Calculated properties

Pd-In compound PdIn in No. 123, neutral palladium vacancy, under +1% of biaxial strain in the (001) plane, 32-atom cell, In-rich
functional: PET-OMAD-S (machine-learned potential)
formation energy: -0.09 eV

HfZrSe2Te2 in P2/m, sheet, 1 layer
functional: PBE+D3(BJ)
remark: doubtful
work function: 4.87 eV

ZnZrO3 in C2/m
functional: r2SCAN+D3(BJ)
formation energy: -2.83 eV/atom

Ca2I3Br in C2/m
functional: PET-OMat-S (machine-learned potential)
transverse speed of sound in a polycrystal: 1.493 km/s
elastic Debye temperature: 143.7 K

LiMgN in Pnma, (001) surface, 10.0 Å film
functional: PBEsol
ionization potential: 2.91 eV

copper chromium selenide CuCr₂Se₄ in No. 141
functional: PBEsol
lattice constant a: 7.230 Å
lattice constant c: 10.22 Å

W₃MoS₅Se₃ in No. 156, chlorine replacing selenium (site 1 of 3), 1 in 9
functional: PBE+D3(BJ)
substitution energy: 0.99 eV

In₂Al₂AsPSb₂ in No. 6
functional: PET-MAD-S 1.6 (machine-learned potential)
longitudinal speed of sound in a polycrystal: 4.397 km/s
transverse speed of sound in a polycrystal: 2.393 km/s
elastic Debye temperature: 261.7 K